Task: estimate the TASK on r²SCAN+rVV10 geometries result for a shorted capacitor of polar (Pca21) Hf0.5Zr0.5O2 (001) on Ti-ended TiN(111) and under Ta(110) (8 cation planes thick, ordered alloy, rock-salt TiN and bcc Ta strained to fit the film, abrupt single-domain model, polarization counted from cubic fluorite, polarized away from the top interface) (remark: the same calculation in HSE06 missed its lab check; the film became distorted at an interface).
Answer: electron barrier (interface that the polarization points away from) 1.26 eV, electron barrier (interface that the polarization points toward) 0.52 eV, hole barrier (interface that the polarization points away from) 4.04 eV and hole barrier (interface that the polarization points toward) 4.78 eV

Q: What does HSE06 band edges on the r²SCAN+rVV10 line-up give for a ferroelectric o-phase (Pca21) Hf0.5Zr0.5O2 (111) layer between two grounded Ru (0001) contacts (6 cation planes thick, ordered alloy, hcp Ru strained to fit the film, abrupt single-domain model, polarization counted from cubic fluorite, with Mg in place of all the outermost cations and 1 O removed for each outermost cation at its top interface, polarized away from the top interface) (remark: this method missed its lab check)?
A: The electron barrier (interface that the polarization points away from) is 3.29 eV, the electron barrier (interface that the polarization points toward) is 2.39 eV, the hole barrier (interface that the polarization points away from) is 2.43 eV and the hole barrier (interface that the polarization points toward) is 3.34 eV.